First-principles data

Crystal, Symmetry, Theory, Hole mass (harmonic mean over directions) [m_e]
Be2Cd3STe4, "R3m, #160", DFT (PBEsol), 0.212